Computed values

ordered CdS0.5Te0.5 in P-4m2, tetragonal, biaxially strained by +1.5% in the (001) plane, cell otherwise fixed by PET-OMat-S (machine-learned potential) → strain energy per atom 3.878 meV/atom, direction-averaged in-plane stress σ_ip (positive for tension) 1.287 GPa